gas-phase dissociative ionization e⁻ + Al(vinyl)Cl2 → AlCl2 + C2H3⁺ + 2 e⁻; ωB97M-V//ωB97X-D3(BJ) (remark: not checked against measurements); minimum energy thermochemically required for the reaction at 0 K 12.46 eV
hydroxylated bixbyite In₂O₃(111) (3.4 bridging OH nm⁻²), reaction O-H* + GaEt3 → O-GaEt2* + C2H6 (first ligand exchange), lateral cell area of 1.78 nm²; HSE06-D3(BJ)//r2SCAN+rVV10 (remark: not checked against measurements); binding energy before reaction (negative if bound) -1.69 eV; ΔE_rxn from the separated reactants to the separated products -2.24 eV; energy change from the separated reactants to the separated products, at the energetically preferred site found -2.36 eV; energy of reaction from isolated reactants to adsorbed products, before any product desorbs -2.58 eV; desorption energy of the volatile product 0.34 eV
gaseous SnCl2(NH2), name: amidodichlorotin; binary-encounter-Bethe (BEB) theory on Hartree-Fock orbitals with an ωB97M-V threshold (remark: not checked against measurements); ⟨σ_ion v⟩ for Maxwellian electrons at kT_e = 2 eV 3e-16 m³/s; ⟨σ_ion v⟩ for Maxwellian electrons at kT_e = 3 eV 2.5e-15 m³/s; ⟨σ_ion v⟩ for Maxwellian electrons at kT_e = 5 eV 1.7e-14 m³/s; ⟨σ_ion v⟩ for Maxwellian electrons at kT_e = 10 eV 8.8e-14 m³/s
elemental silicon-I, N_Si center, charge 0, spin 1/2, about C3v symmetry, nucleus: Si with 3 Si at 2.32 Å, with the most spin; DD-PBE0 on HSE06 geometries; integrated spin magnetization in the atom's Voronoi volume 0.501 electrons
amorphous hydrogenated silicon carbonitride (a-SiCN:H) containing 39 at.% hydrogen (Si₃₆N₂₂C₂₈H₅₄ model), reaction Si-CH3 + HF → Si-F + CH4 of one molecule with one Si-CH3 bond, attack on Si (linked to 1 H, 3 C) with C leaving (linked to 3 H, 1 Si, at 105°/113°/114° to the breaking bond), for one representative linkage of 1.87 Å; r2SCAN+rVV10 (remark: the glass is a bond-switching model); computed band gap at Γ of the host cell before the molecule is added 3.89 eV; computed Γ-point band gap of the supercell in the pre-reaction complex 4.06 eV; computed zone-center band gap of the transition-state supercell 3.88 eV; computed Eg (supercell, Γ, product state) 3.91 eV
a-Ta₂O₅ with a surface OH coverage of 4.7 per nm², reaction OH* + BuSH → SBu* + H2O (BuSH = butanethiol), in-plane cell area 1.27 nm², pressure of the gas 10 Pa; transition-state theory on optB88-vdW//r2SCAN+rVV10 (remark: r2SCAN+rVV10 missed its lab check on sticking probabilities; a lower path may exist; one patch of a glass that a learned potential made; the slab has a lower form); lg(r_net / s⁻¹) per site, competing pathways excluded, T = 150 °C -0.8; lg(r_net / s⁻¹) per site, competing pathways excluded, T = 250 °C 0.3; lg(r_net / s⁻¹) per site, competing pathways excluded, T = 350 °C 0.0; lg(r_net / s⁻¹) per site, competing pathways excluded, T = 450 °C -0.2
bare C54 TiSi₂(001) surface, reaction Ru(cymene)(chd) → Ru(cymene)* + chd* (with further changes of bonds; Ru(cymene)(chd) = (1,3-cyclohexadiene)(p-cymene)ruthenium), slab cell with a surface area of 1.57 nm²; optB88-vdW//r2SCAN+rVV10 (remark: not checked against measurements; the slab has a lower form); reaction energy from the separated reactants to the adsorbed products -3.85 eV
initially bare TiN(100), then modified (added O: 5.6 per nm²), recoil ejection of O from the surface, kick along the outward normal to the O atom, which has 2 O-Ti bonds to the surface and is outermost, 0.71 nm² cell at 0 K; r2SCAN molecular dynamics (remark: not checked against measurements); residual outward Ek of escaped O (est., E_recoil = 9.942 eV) 0.38 eV; residual outward Ek of escaped O (est., E_recoil = 12.37 eV) 3.05 eV
a free-standing (-111) film of 3 cation layers cut from monoclinic (P21/c) HfO2, with 4 H2O taken up on each face per 44 Å² cell; HSE06 on r2SCAN+rVV10 geometries (remark: this method missed its lab check; some molecules are loosely bound and turn easily; sensitive to the arrangement of H; the k-mesh can miss a band edge); E_vac − E_VBM(bulk) on the side with the higher vacuum level 6.19 eV; bulk-referenced IP of the surface with the lower vacuum energy 6.15 eV
the reaction HCO* → CO* + H* on Ir(211); harmonic transition-state theory on RPBE//rev-vdW-DF2 (remark: the saddle is mainly another motion than the bond's breaking); log₁₀ of the forward rate constant kf (s⁻¹) at 200 °C 9.7; log₁₀ of the forward rate constant kf (s⁻¹) at 300 °C 10.5; log₁₀ of the forward rate constant kf (s⁻¹) at 400 °C 11.0; log10 of the reverse rate coefficient in s⁻¹ per surface site at 300 °C, for unit coverages of the reacting species -2.2
non-crystalline In–Ga–Zn oxide with [In]:[Ga]:[Zn] = 2:1:1, O atom (bonded to 2 In, 1 Ga and 1 Zn at 1.90 to 2.32 Å), pristine structure from quench run 2; r2SCAN with semicore states (remark: such values missed their lab check; a learned potential made the glass); nuclear quadrupole coupling constant C_Q of ¹⁷O -2.07 MHz
La2O3 (space group P-3m1), A-type structure, in shear on (0001) along [-12-10], other stresses relaxed; r2SCAN (remark: the indices depend on the axes' setting, which may be turned 180° about c from the usual one); normal strain εn across the shear plane at γ = 1.4% 0.0 %; normal strain εn across the shear plane at γ = 3.5% 0.2 %; normal strain εn across the shear plane at γ = 7% 0.8 %; normal strain εn across the shear plane at γ = 10.5% 1.8 %; normal strain εn across the shear plane at γ = 14% 3.0 %; normal strain εn across the shear plane at γ = 17.5% 4.4 %
amorphous InGaZnO₄ with a low mass density of 5.53 g cm⁻³, O atom (bonded to 1 In, 1 Ga and 2 Zn; 3.82 Å from the defect) at interstitial H (charge -1; as H on metal; nearest metals In at 1.8 Å, In at 2.0 Å, In at 3.3 Å, Zn at 3.4 Å and Ga at 3.4 Å); HSE06 on r2SCAN geometries (remark: such values missed their lab check; a learned potential made the glass; usually not the lowest form at this charge; the sign means little, as η is near 1); nuclear quadrupole coupling constant C_Q of ¹⁷O -2.88 MHz
O vacancy near the interface of Hf₀.₅Zr₀.₅O₂ on SiO₂ on Si(001), 0.9 Å into the amorphous Hf0.5Zr0.5O2 from interface 3, the second interface of SiO2 with Hf0.5Zr0.5O2, at a site bonded to 1 Si + 2 Zr, Fermi level at the VBM of Si, against O2 molecules; HSE06 (remark: one site in one model; not checked against measurements); E^f (q = +1) 6.20 eV; E^f (q = 0) 5.88 eV; E^f (q = -1) 7.20 eV
3-layer stack of α-In2Se3 (fourfold side down) in AbBcA CbBaC AbBcA stacking, anion positions in capital letters, lowest atomic plane first; LDA (remark: not checked against measurements; rough, as the gap is nearly or fully closed); dipole potential step (upper vacuum relative to lower vacuum) -2500.6 mV; 2D electric polarization along the upward surface normal -22.141 pC/m
F-covered Al(100) at a coverage of 12.6 F atoms/nm², starting from the clean surface, reaction 1/2 F2(g) → F(surface), A = 1.27 nm² per surface cell; rev-vdW-DF2//r2SCAN+rVV10 (remark: r2SCAN+rVV10 missed its lab check; a rebuilt layer, which a real surface needn't reach); mean reaction energy between zero coverage and this coverage -4.62 eV; mean energy change of the reaction on going from 9.4 nm⁻² to this coverage -4.88 eV